First-principles data

one added water molecule (whole or as two hydroxyls) in amorphous In-Ga oxide (In:Ga = 1:2), at a site beside a void where it rests at charge 0 as two hydroxyls, with O bonded to Ga at 1.92 Å, Ga at 2.12 Å, In at 2.48 Å, and O bonded to Ga at 1.98 Å, Ga at 1.98 Å; DD-PBE0 (remark: a learned potential made the glass; not checked against measurements, and a related check on crystals missed; one site in one model); energy change on splitting the molecule into two hydroxyl groups: -1.17 eV
amorphous In-Ga-Zn oxide (In:Ga:Zn = 1:2:1), O atom (neighbours Ga at 1.81 Å (which has 3 O), Zn at 1.98 Å (4 O), In at 2.12 Å (5 O); 2.99 Å from the defect) at an O vacancy (charge +1; the missing O was bonded to 1 In, 2 Ga and 1 Zn; nearest metals Ga at 1.8 Å, In at 1.9 Å, Ga at 2.1 Å, Zn at 2.5 Å and Zn at 3.5 Å); HSE06 on r2SCAN geometries (remark: a learned potential made the glass; this form is never the stable one in HSE06); site-projected s spin magnetisation (PAW sphere): 0.005 electrons; l = 1 projected spin population in the atom's PAW augmentation sphere: 0.065 electrons
gaseous P(iPr)Cl2⁺, doublet, cation of: dichloro(isopropyl)phosphine; ωB97X-D3(BJ); zero-point vibrational energy (ZPVE): 2.693 eV
In-Ga-Zn oxide (amorphous, 5:1:3 metal atomic ratio), O atom (bonded to 3 In and 1 Zn at 1.97 to 2.52 Å), defect-free, quenched sample 1; HSE06 on r2SCAN geometries (remark: such values missed their lab check; a learned potential made the glass); ¹⁷O quadrupolar coupling constant C_Q: 4.14 MHz